| Compound | Space group | System | Method | Mean nearest-neighbour distance [Å] | Geometric slab thickness excluding atomic radii [Å] | Shortest interatomic distance [Å] |
|---|---|---|---|---|---|---|
| Ni2Mo(11-20) slab | P6/mmm | film 10.1 angstroms in thickness | DFT (r2SCAN) | 2.400 | 8.208 | 2.332 |